DFT results

r2SCAN predicts that PdP2O7 [#14] (T = 300 K) has a 50% thermal conductivity accumulation frequency of 57 cm-1 and a 90% thermal conductivity accumulation frequency of 154 cm-1.
r²SCAN+rVV10 predicts that Cs2Pt3Se4 [#69] (T = 300 K) has a 50% thermal conductivity accumulation frequency of 36 cm-1 and a 90% thermal conductivity accumulation frequency of 89 cm-1.
r2SCAN predicts that CaLa4Si3O13 [#173] (T = 300 K) has a 50% thermal conductivity accumulation frequency of 46 cm-1 and a 90% thermal conductivity accumulation frequency of 151 cm-1.
r2SCAN gives ruthenium disulfide [#58] (T = 300 K) a 50% thermal conductivity accumulation frequency of 118 cm-1 and a 90% thermal conductivity accumulation frequency of 236 cm-1.
r2SCAN gives Ta2Ir2InSb [#122] (T = 300 K) a 50% thermal conductivity accumulation frequency of 66 cm-1 and a 90% thermal conductivity accumulation frequency of 129 cm-1.
r²SCAN+rVV10 gives InSbS3 [#62] (T = 300 K) a 50% thermal conductivity accumulation frequency of 40 cm-1 and a 90% thermal conductivity accumulation frequency of 117 cm-1.
r²SCAN+rVV10 predicts that Ba2SnSb2 [#36] (T = 600 K) has a 50% thermal conductivity accumulation frequency of 29 cm-1 and a 90% thermal conductivity accumulation frequency of 72 cm-1.
r²SCAN+U gives SrMn3(P2O7)2 [P21/c] (at 300 K) a 50% thermal conductivity accumulation frequency of 58 cm-1 and a 90% thermal conductivity accumulation frequency of 160 cm-1.
r2SCAN predicts that CuS2O7 [P-1] (at 300 K) has a 50% thermal conductivity accumulation frequency of 47 cm-1 and a 90% thermal conductivity accumulation frequency of 218 cm-1.
r2SCAN predicts that NaCu3F7 [#15] (T = 300 K) has a 50% thermal conductivity accumulation frequency of 52 cm-1 and a 90% thermal conductivity accumulation frequency of 322 cm-1.
r²SCAN+rVV10 gives CdSbS2Br [#12] (T = 300 K) a 50% thermal conductivity accumulation frequency of 37 cm-1 and a 90% thermal conductivity accumulation frequency of 139 cm-1.
r2SCAN gives Cs2Ni3S4 [#69] (T = 600 K) a 50% thermal conductivity accumulation frequency of 80 cm-1 and a 90% thermal conductivity accumulation frequency of 178 cm-1.